Computed values

Crystal; Symmetry; Method; Theoretical Eg^dir [eV]
GaAlAsSb; R3m; DFT (PBE); 0.237